Computed values

[PBEsol] Tl2InH3F6 [C2/m] (remark: doubtful: the cell and its end members may not have kept one structure): energy of mixing from TlHF2 and InHF2 in the R-3m structure = -0.255 meV/atom